{"formula": "MgSe", "sg": "P6_3mc", "case": "sheared by +1.2% between the [11-20] and [1-100] axes", "xc": "GGA-PBE", "conduction-band effective mass [m_0]": 0.19}
{"formula": "BiNaO2", "sg": "R-3m", "xc": "DFT-LDA", "conduction-band effective mass [m_0]": 0.33}
{"formula": "orthorhombic GeS", "sg": "Pnma", "case": "(100)-plane biaxial strain: +2.4%", "xc": "rev-vdW-DF2", "conduction-band effective mass [m_0]": 0.30}
{"formula": "BiTeF", "sg": "P6_3mc", "xc": "DFT-LDA", "conduction-band effective mass [m_0]": 0.26}
{"formula": "Ga3AlP3Sb", "sg": "Pmm2", "case": "on the lattice of Ga3AlAs3Sb", "xc": "GGA-PBEsol", "conduction-band effective mass [m_0]": 0.05}
{"formula": "Ag2TaNbO6", "sg": "R3", "case": "+2.4% biaxial strain in the (11-20) plane, other dimensions held", "xc": "r2SCAN meta-GGA", "remark": "doubtful", "conduction-band effective mass [m_0]": 0.78}
{"formula": "ZnMg4O5", "sg": "I4/m", "xc": "r2SCAN meta-GGA", "conduction-band effective mass [m_0]": 0.35}
{"formula": "Al3InO6", "sg": "Cm", "xc": "GGA-PBE", "conduction-band effective mass [m_0]": 0.34}
{"formula": "CdSnO3", "sg": "R32", "case": "on the lattice of ZnSnO3", "xc": "r²SCAN+rVV10", "conduction-band effective mass [m_0]": 0.23}
{"formula": "HfAl2PbO6", "sg": "P4/mmm", "xc": "r2SCAN meta-GGA", "conduction-band effective mass [m_0]": 0.56}
{"formula": "HgCdPBr", "sg": "Pmm2", "case": "under an applied pressure of 4 GPa", "xc": "vdW-DF-cx", "conduction-band effective mass [m_0]": 0.15}
{"formula": "Ga3PAsSb", "sg": "Imm2", "xc": "GGA-PBEsol", "remark": "doubtful: the gap is so narrow that the bands may be inverted", "conduction-band effective mass [m_0]": 0.03}
{"formula": "TiSiC2", "sg": "P6_3mc", "case": "(0001)-plane biaxial strain: -1%", "xc": "r2SCAN meta-GGA", "conduction-band effective mass [m_0]": 0.38}
{"formula": "cubic perovskite HfPbO3", "xc": "GGA-PBEsol", "conduction-band effective mass [m_0]": 0.26}
{"formula": "Pb4SeSTe2", "sg": "P2/m", "xc": "r2SCAN meta-GGA", "remark": "doubtful", "conduction-band effective mass [m_0]": 0.16}
{"formula": "MoWSe4", "sg": "P-6m2", "case": "(0001)-plane biaxial strain: +1%", "xc": "GLLB-SC", "conduction-band effective mass [m_0]": 0.66}